Computed values

Calculations on interstitial O near the interface of SiO2 on Si(110) (0.9 Å into the amorphous SiO2 from interface 2, bonded to 2 Si at charge 0, Fermi level at the VBM of Si, against O2 molecules) with HISS (remark: one site in one model; the defect moves or rebonds away from this site; not checked against measurements) yield an E^f (q = 0) of -3.97 eV.
Calculations on a single Rh adatom at an A step (with a square microfacet) of Re(0001) with transition-state theory on RPBE with r2SCAN+rVV10's prefactor (remark: the same calculation in r2SCAN+rVV10 missed its lab check on barriers) yield a single-path hop rate of a step-attached adatom along the step foot at 25 °C of 5e-06 s⁻¹, a single-path hop rate of a step-attached adatom along the step foot at 100 °C of 0.020 s⁻¹, a single-path hop rate of a step-attached adatom along the step foot at 250 °C of 260 s⁻¹ and a single-path hop rate of a step-attached adatom along the step foot at 400 °C of 50000 s⁻¹.